When CsBrF2 (R-3m, #166) ((0001)-plane biaxial strain: +1.5%, cell clamped out of plane) is calculated with r2SCAN, the theoretical minimum direct energy gap is 3.738 eV.

When intermetallic MgScCu2 (P63/mmc, #194) is calculated with SG4, the average volume per atom is 16.4 Å^3/atom.

When polar orthorhombic ZrO2 is calculated with PBEsol (remark: without LO-TO splitting), the ω_max(Γ) is 711 cm-1. In the lab, ZrO2 (monoclinic, P21/c) shows a highest zone-centre phonon of 757 cm⁻¹ (highest Raman-active mode, Raman spectroscopy).

We ran PBEsol on Cd3SSeTe (Cm, #8) (remark: without LO-TO splitting) and found that its ω_max(Γ) is 266 cm-1.